With r2SCAN meta-GGA, we obtain for a (101)-oriented Al2GeSe surface (space group I-42d) (terminated by half a layer of Al, with Se beneath) a surface energy γ of 0.93 J/m^2.